DFT results

r²SCAN predicts that Zn13Fe2S6Se9 (P1) (far pair) has a net μ_spin per cell of 8 μ_B and a highest spin moment of any atom of 3.400 μ_B. HSE gives a neutral Ir-on-Ti antisite in TiIr5 (Cmmm) (36-atom cell, Ir-rich) (remark: doubtful: it includes the strain energy of another functional's geometry) an E_f of 0.26 eV. r²SCAN predicts that a Sb atom occupying a Po lattice site (site 1 of 3) in Tl2Po (#143) (11.1% Sb doping) (remark: doubtful: the moment doesn't fit the electron count, so bands are partly filled on this k-mesh) has a calculated HOMO-LUMO gap of 0.000 eV. r²SCAN predicts that Al2Ti8CN3O2 (#8) has an average DOS within approximately ±0.4 eV of the Fermi level of 0.392 states/eV per atom and an excess enthalpy over a mechanical mixture of P-6m2 Ti4AlC2O and P-6m2 Ti4AlN2O of -13.17 meV per atom. GGA-PBEsol predicts that a neutral C-on-I antisite in Ba2CN2I2 (C2/m) (28-atom cell, from the pure elements) has an E_f of 7.82 eV. DFT-LDA gives Pt2Pd2Fe (#8) (remark: doubtful: it includes the strain energy of another functional's geometry) an E_form of -0.04 eV/atom. EAM (force field) predicts that Ag3Cu3Pt (Cmcm) has an atomic volume of 14.3 A^3/atom. r²SCAN gives CuNi2Mn (#139) (remark: without LO-TO splitting) a highest Γ-point phonon frequency of 278 1/cm. HISS predicts that a (110) slab of SnOsNbLi (#216) (8.9 Å thick film) has a calculated bandgap energy of 0.00 eV. r²SCAN gives La3Pt4Ge2Si2 (Immm) an average DOS within approximately ±0.4 eV of the Fermi level of 0.598 states/eV per atom. GGA-PBEsol gives CuPt2 (#139) an average DOS within approximately ±0.2 eV of the Fermi level of 1.216 states/eV per atom and a ⟨vF⟩ of 3.533 10⁵ m/s. r²SCAN predicts that a Cd atom occupying a Zn lattice site (site 5 of 5) in Zn5Mg2S7 (#160) (sublattice concentration 1/15) has a unit-cell parameter a of 3.876 Å, a cell length c of 66.79 Å, an average distance from the impurity site to the 4 nearest atoms of 2.515 Å and a change in average atomic volume of 1.274 %. r²SCAN predicts that a (100) slab of CuPt5 (#12) (17.4 Å thick film) has a mean nearest-neighbor separation of 2.683 Å, a z_max − z_min of the slab's atomic positions of 15.41 Å and a minimum interatomic distance of 2.646 Å. DFT-LDA gives FeMn2As (#216) (remark: doubtful: it includes the strain energy of another functional's geometry) an E_form of -0.10 eV/atom. r²SCAN gives PtCsF6 (#166) an atomic volume of 18.3 A^3/atom. HISS predicts that the (100) surface of K2CdGeSe4 (I-4) (3.8 Å film) has a calculated bandgap energy of 2.77 eV. GGA-PBEsol gives a Ga atom occupying an In lattice site in InCuLa (#157) (sublattice concentration 1/9) an average DOS within approximately ±0.4 eV of the Fermi level of 0.646 states/eV per atom. MACE-MPA-0 (machine-learned potential) gives Ca6SnSiO2 (I4/mmm) an E_form of -1.61 eV/atom. r2SCAN+SOC gives Ir2La3 (#148) an average DOS within approximately ±0.4 eV of the Fermi level of 0.761 states/eV per atom. GGA-PBEsol gives AgZr5 (#123) a frequency of the lowest Γ-point optical mode (negative values denote imaginary frequencies) of 66.19 1/cm. OFR2 gives germanium monosulfide (#38) an average DOS within approximately ±0.4 eV of the Fermi level of 0.076 states/eV per atom. GGA-PBEsol gives the (010) surface of ScHf5C6 (C2/m) (4.9 Å film) an average DOS within approximately ±0.2 eV of the Fermi level of 0.539 states/eV per atom. HSE predicts that Bi2AgCu3O8 (#2) (remark: doubtful: it includes the strain energy of another functional's geometry) has an excess enthalpy over a mechanical mixture of I41/a Cu2BiO4 and I41/a Ag2BiO4 of -16.89 meV per atom. r²SCAN gives the (11-20) surface of Ag3Cu (R-3m) (7.0 Å film) a surface formation energy of 1.09 J/m².